Calculated properties

Within DD-RSH-CAM, tantalum in an interstitial position in Ge (remark: an unsure finite-size correction; a lower state may be missing; unreliable, as a larger cell changes the relaxation energy greatly; this method missed its lab check on levels) is found to have a mean phonon energy (hole capture at charge 0) of 18 meV. Within r2SCAN with HSE06 band edges, a nickel atom occupying a silicon lattice site in zinc blende Ge₀.₅Si₀.₅ (space group F-43m) (remark: unreliable, as a larger cell changes the relaxation energy greatly; this method missed its lab check on levels) is found to have a mean phonon energy (hole capture at charge -1) of 28 meV.